1. V_O near the a-HfO2/a-In2O3 interface, a-HfO2 side, 3.2 Å from interface 1, site with 3 Hf nearest neighbors: r²SCAN (remark: one site in one model; shallow levels aren't counted; the defect moves or rebonds away from this site; a nearby site is lower; a lower state of another sort isn't counted; a lower structure may be missing) stable charge state q for any EF in the a-In2O3 gap 2 e